| Compound | System | Method | Remark | Result |
|---|---|---|---|---|
| splitting of surface-bound MoO<sub>2</sub>I<sub>2</sub> into surface-bound MoO<sub>2</sub>I and one iodine adatom on the molybdenum/silicon-terminated (110) face of tetragonal MoSi<sub>2</sub> | - | r2SCAN+rVV10//rev-vdW-DF2 | this method puts whole depositions too far uphill | reaction energy (each species adsorbed separately) 0.12 eV |
| clean (001) surface of monoclinic HfO<sub>2</sub> | ordered monolayer of the phosphonic acid C6H6F9O3P (R-PO(OH)2 → RPO3H* + H*, R = 1H,1H,2H,2H-perfluorohexyl, H* on a surface anion), molecules packed at 3.79 per nm², 1 to a cell | BEEF-vdW on rev-vdW-DF2 geometries | this kind of calculation missed its lab check; such changes were mostly too negative; the surface may rebuild to a lower form | change in work function on coating (the step in the vacuum level, with no band bending) 0.20 eV |
| gas-phase reaction CF2C(OH)CHC(CF3)OH → CF3C(O)CHC(CF2)OH + H | - | ωB97M(2)//PBE0-D3(BJ) | not checked against measurements | reaction enthalpy at 298 K 295.9 kJ/mol |
| an S vacancy near the interface of amorphous HfO2 on monolayer MoS2 | 1.5 Å into the monolayer MoS2 from interface 2, total charge +1, reaction: H in the S vacancy → the vacancy + H on a nearby anion | HSE06+D3(BJ) + transition-state theory with a kT/h prefactor | one path at one site in one model; not checked against measurements | log10 of the zero-point-corrected forward rate per second (at 125 °C) -8.9; log10 of the zero-point-corrected forward rate per second (at 400 °C) 0.3 |